DFT results

C15 Co$_2$Nb, -2.25% biaxial strain in the (110) plane, other dimensions held by PET-MAD-S 1.6 (machine-learned potential) -> energy difference ΔE with respect to the unstrained lattice 20.72 meV per atom, average in-plane stress (σ$_{xx}$ + σ$_{yy}$)/2 (tensile > 0) -12.38 GPa
GaLuO$_3$ (P6$_3$/mmc), -0.5% biaxial strain in the (0001) plane by TPSS (remark: doubtful) -> energy difference ΔE with respect to the unstrained lattice 0.522 meV per atom, average in-plane stress (σ$_{xx}$ + σ$_{yy}$)/2 (tensile > 0) -1.191 GPa
Ir$_3$Ru$_4$ (P3m1), +1.5% uniaxial strain along [11-20] by CHGNet 0.3.0 (machine-learned potential) -> energy difference ΔE with respect to the unstrained lattice 1.671 meV per atom, uniaxial stress (tension positive) 2.618 GPa
Ge3Si3N8 (Pm), -1% biaxial strain in the (100) plane by DFT (PBEsol) -> energy difference ΔE with respect to the unstrained lattice 3.013 meV per atom, average in-plane stress (σ$_{xx}$ + σ$_{yy}$)/2 (tensile > 0) -4.050 GPa